ScZr2P [Cmcm], (010) surface, 10.4 Å film; DFT-r2SCAN; DOS near E_F (about ±0.2 eV): 1.032 states/eV per atom